NiHoGe2 (space group Cmcm, no. 63)
functional: r2SCAN
absorption of a small sphere in water (400 to 700 nm): 15 μm²/μm³
absorption of a small sphere in water (700 to 1350 nm): 6.8 μm²/μm³

EuNaFr2Br6 (space group Fm-3m, no. 225)
functional: r²SCAN+rVV10
magnetic moment: 0.00 μB/atom

C12H10Cl2NNaO5 (space group P-1, no. 2)
functional: r²SCAN+rVV10
electron mass (at 3° from a): 4.3 m_e
electron mass (at 3° from b): 15 m_e

Cr2CuBaO8 (space group P-1, no. 2)
functional: r2SCAN
magnetic moment: 0.08 μB/atom

PdAg2O2 (space group Immm, no. 71)
functional: GW (G₀W₀@HSE06)
theoretical least direct gap: 2.29 eV
quasiparticle weight at valence top: 0.76
quasiparticle weight at conduction bottom: 0.80
theoretical band gap with spin-orbit coupling: 1.31 eV
theoretical least direct gap with spin-orbit coupling: 2.30 eV

Hf3Mn2Cu (space group P4/mmm)
functional: r2SCAN
width of hyperbolic range: 0.00 eV
mean interband ε2 from 800 to 2500 nm: 31

PdRu4Sc5 (space group P4/mmm, no. 123)
functional: r2SCAN
mean interband ε2 from 800 to 2500 nm: 19

BiAgGeTe3 (space group P2_1/m, no. 11)
functional: r²SCAN+rVV10
nearest neighbours (Ge–Te): 2.78 Å
nearest neighbours (Ag–Te): 2.79 Å
nearest neighbours (Bi–Te): 3.10 Å